First-principles data

We ran rVV10 on SbNbSe4 (P2/m) (remark: doubtful: it includes the strain energy of another functional's geometry) and found that its ΔEf is -0.43 eV per atom.
When the Co2CaP2(100) surface (I4/mmm) (film thickness 7.6 Å) is calculated with LDA, the average DOS within approximately ±0.2 eV of the Fermi level is 0.512 states/eV per atom and the largest local magnetic moment (spin contribution) is 0.000 μ_B.
When a neutral germanium-on-silicon antisite defect (Ge(Si)) (site 1 of 2) in MgCaGe2Si2 (R3m) (24-atom supercell, elemental reference states) is calculated with PBEsol, the ΔEf is -0.13 eV.
When a free-standing 2D crystal of Sn2TiSe6 (C2/m) (2L) is calculated with r²SCAN, the average DOS within approximately ±0.2 eV of the Fermi level is 0.141 states/eV per atom.